DFT results

Calculations on a (101)-oriented tetragonal Hf4 P1 Si1 surface (space group P4/mcc, tetragonal) (8.1 Å thick film) with PET-OMAD-S (machine-learned potential) yield a surface energy of 2.06 J/m². Calculations on a neutral interstitial copper atom in tetragonal Al5 In2 Sb7 (space group I-4m2, tetragonal) (28-atom cell, μi = μi(pure element)) with PBEsol yield a formation energy of 1.29 eV.